Within N12, Y-site Ta (Ta_Y) (next to 3 As, 2 Bi and 1 Se) in BiY₄As₂Se [P2/m] (1 out of 16) (remark: doubtful: it includes the strain energy of another functional's geometry) is found to have a substitution energy of 3.02 eV.
Ta3Ni [Pm-3n] was studied in PBEsol+DMFT, where its largest lasting moment of a d shell in the paramagnet equals 0.064 μB, its largest instantaneous moment of a d shell equals 1.092 μB and its mass enhancement of the quasiparticles equals 1.071.
Within TM, Ga₃NiRuCo [I4/mmm] (remark: doubtful: it includes the strain energy of another functional's geometry) is found to have a formation energy of -0.42 eV per atom.
Within MACE-MPA-0 (machine-learned potential), YVGe [P4/nmm] is found to have a bulk modulus of 71 GPa.
A neutral vacant B site (Va_B) in FeTaB₄ [P6/mmm] (24-atom supercell) was studied in HSE, where its density of states within about 0.4 eV of the Fermi level equals 0.230 states/eV per atom.
Ag4SnSb [P4/mmm] was studied in PET-OMAD-S (machine-learned potential), where its volume equals 19.5 Å³ per atom.
Within r²SCAN, a neutral P antisite on the Ni site (P_Ni) (site 1 of 3) in ZnNi₄Ca₂P₃ [P-4m2] (30-atom simulation cell, with respect to the elemental phases) is found to have a formation energy of 1.87 eV.
La4CoSb2 [Cmmm] was studied in GGA-PBEsol, where its volume equals 28.3 Å³ per atom.
Within PET-OMat-S (machine-learned potential), Pd4Ge4SeS3 [P1] is found to have a formation energy of -0.43 eV per atom.
Within r²SCAN, Al substituting for Zn in chalcopyrite ZnGeSb2 [I-42d] (1 in 8) is found to have a lattice constant a of 6.153 Å, a lattice constant c of 12.19 Å, a mean distance from the doped site to its 4 nearest neighbours of 2.689 Å and a change in volume per atom of 1.341 %.
The (010) surface of KNO2 [P21/c] (14.3 Å film) was studied in HSEsol, where its ionization potential equals 6.21 eV.
Within PET-MAD-S 1.6 (machine-learned potential), the (010) surface of TiAl2 [Pmmn] (3.7 Å film) is found to have a surface energy of 1.55 J/m².